[r²SCAN] Ba1 Se2 Tl2 (P-3m1): ΔHf = -1.2 eV atom⁻¹
[r²SCAN+U] Ra2BiCoO6 (C2/m): ΔHf = -1.9 eV atom⁻¹
[r²SCAN] AgFeS2 (I-42d): ΔHf = -0.4 eV atom⁻¹
[r²SCAN+rVV10] C8 F6 Ge3 (R3): ΔHf = -1.1 eV atom⁻¹
[r²SCAN+rVV10] Ba1 Ga1 Rh2 (Pmmn): ΔHf = -0.4 eV atom⁻¹
[r²SCAN+rVV10] S11 Se1 V6 (Pmn21): ΔHf = -1.0 eV atom⁻¹
[r²SCAN] Cl2 Fe2 O7 Pb5 (I4/mmm): ΔHf = -1.4 eV atom⁻¹
[r²SCAN+U+rVV10] Cl4 Cr1 Fe1 (P21212): ΔHf = -1.3 eV atom⁻¹